Within MS0, BaVN3(100) in Cmcm (film thickness 8.5 Å) (remark: doubtful: it includes the strain energy of another functional's geometry) is found to have a surface energy per unit area of 1.2 J/m^2. A neutral vacant Zn site (site 1 of 3) in Sr4PdZn3 in Pmm2 (32-site supercell) was studied in PBEsol, where its near-Fermi-level density of states (DOS, window half-width ≈ 0.4 eV) equals 0.686 states/eV per atom.